Computed values

formula & space group & system & functional & remark & result \\
\hline
monoclinic ordered HfS₀.₂₅Se₀.₇₅Te & Pm & neutral Se vacancy (site 2 of 3), 24-atom host supercell, chemical potentials taken from the elemental phases & SCAN+rVV10 & doubtful: it includes the strain energy of another functional's geometry & E_f 4.35 eV \\
ZrWMoN2 & Cc & - & r2SCAN meta-GGA & - & cell length a 8.886 Å; b 5.251 Å; c-axis length 5.993 Å \\
monoclinic ordered Hf₀.₇₅Zr₀.₂₅Se₁.₅Te₀.₅ & Cm & ultrathin sheet, 1 ML & HSE06+D3 & - & cleavage energy E_cl 0.24 J/m2 \\
AgCu2GaS4 & Fmm2 & - & DFT (PBEsol) & - & cell length a 7.607 Å; b 7.608 Å; c-axis length 10.38 Å; mass per unit volume 4.787 g cm⁻³; mean NN distance 2.277 Å; average distance from Ag to its 4 nearest neighbors 2.438 Å \\